First-principles data

Compound & Symmetry & Theory & Calculated least direct gap [eV] & observed \\
\hline
AgCl & Pm-3m & HSE06 & 3.58 & AgCl (Fm-3m): smallest direct gap 5.15 eV \\
Rb$_2$HfF$_6$ & Fm$\bar{3}$m & PBE & 6.87 & - \\